Simulation summary

PBEsol run on Nb₃Si₅C₈ (P3m1) finished: density of states within about 0.4 eV of the Fermi level = 0.350 states/eV per atom
PBEsol+DMFT run on ZrMnZn₃Hg (R3m), +0.8% uniaxial strain along [0001] finished: largest lasting moment of a d shell in the paramagnet = 2.288 μB, largest instantaneous moment of a d shell = 2.908 μB
MACE-MPA-0 (machine-learned potential) run on SrTlB₂O₆ (R3̄) finished: lowest optical phonon at the zone centre (negative if imaginary) = 80.09 cm⁻¹
SevenNet-0 (machine-learned potential) run on CrV₂WN₄ (P3m1), P3m1 order with 9% unlike pairs finished: energy relative to the P-6m2 order with 18% unlike pairs = -53.71 meV/atom
PBEsol run on BaTiP₂ (R3̄m) (remark: without LO-TO splitting) finished: top optical phonon = 305 cm-1
WC run on L12 Ni₃In, no spin finished: density of states within about 0.4 eV of the Fermi level = 1.339 states/eV per atom
PBEsol run on AlBiS (Cmc2₁), -3% biaxial strain in the (001) plane (remark: doubtful) finished: energy relative to the unstrained cell = 15.24 meV/atom
r2SCAN run on Zn2HgTe3 (P1), -2.4% uniaxial strain along [001] finished: energy relative to the unstrained cell = 3.098 meV/atom, uniaxial stress, positive in tension = -1.487 GPa